First-principles data

Calculations on SnReS2Se2 (space group P3m1, no. 156) with PBE+D3(BJ) yield a density of states at the Fermi level of 0.481 states/eV per atom.
Calculations on La2ScTiO6 (space group P4/mmm) (on the lattice of La2ScAlO6) with GGA-PBEsol yield a density of states within about 0.2 eV of the Fermi level of 0.434 states/eV per atom.